First-principles data

glassy SiN₀.₆₉₅ (2.867 g/cm3); r²SCAN+rVV10 (remark: a learned potential made the glass); harmonic heat capacity (100 K) 0.204 J/(g K); harmonic heat capacity (150 K) 0.365 J/(g K); harmonic heat capacity (200 K) 0.503 J/(g K); harmonic heat capacity (250 K) 0.616 J/(g K); harmonic heat capacity (300 K) 0.706 J/(g K); harmonic heat capacity (400 K) 0.835 J/(g K)
amorphous Sb35Ge7Te58; r²SCAN+rVV10 (remark: a learned potential made the glass); harmonic heat capacity (100 K) 0.172 J/(g K); harmonic heat capacity (150 K) 0.189 J/(g K); harmonic heat capacity (200 K) 0.195 J/(g K); harmonic heat capacity (250 K) 0.199 J/(g K); harmonic heat capacity (300 K) 0.200 J/(g K); harmonic heat capacity (400 K) 0.202 J/(g K)
glassy Al–Hf–O (22.6 at.% Al, 14.5 at.% Hf and 62.9 at.% O); r²SCAN+rVV10 (remark: a learned potential made the glass); harmonic heat capacity (500 K) 0.510 J/(g K); harmonic heat capacity (600 K) 0.532 J/(g K)
amorphous Co75B20Cr5; r2SCAN (remark: a learned potential made the glass); harmonic heat capacity (100 K) 0.224 J/(g K); harmonic heat capacity (150 K) 0.319 J/(g K); harmonic heat capacity (200 K) 0.377 J/(g K); harmonic heat capacity (250 K) 0.413 J/(g K); harmonic heat capacity (300 K) 0.438 J/(g K); harmonic heat capacity (400 K) 0.466 J/(g K)